Calculations on V_O with added F near the a-SiO2/a-InGaZnO4 interface (0.1 Å into the amorphous SiO2 from interface 2) with HISS (remark: one site in one model; one charge is only metastable; the glass itself may hold the carrier; the same calculation in HSE06 missed its lab check) yield a (+1/0) charge transition level above the VBM of amorphous InGaZnO4 of 4.13 eV.
Calculations on an O vacancy with added N near the interface of amorphous Al2O3 on amorphous InGaZnO4 (2.0 Å into the amorphous Al2O3 from interface 1) with TASK (remark: one site in one model; a metastable level in HSE06; the defect moves or rebonds away from this site; includes a wider rearrangement of the stack; an unsure charge correction; the same calculation in HSE06 missed its lab check) yield a (+4/+3) charge transition level above the VBM of amorphous InGaZnO4 of 1.14 eV.
With TASK, we obtain for a Ga vacancy near the interface of amorphous HfO2 on amorphous InGaZnO4 (1.0 Å into the amorphous InGaZnO4 from interface 1) (remark: one site in one model; a metastable level in HSE06; the glass itself may hold the carrier; the defect moves or rebonds away from this site; includes a wider rearrangement of the stack; the same calculation in HSE06 missed its lab check) a (-1/-2) charge transition level above the VBM of amorphous InGaZnO4 of 1.73 eV.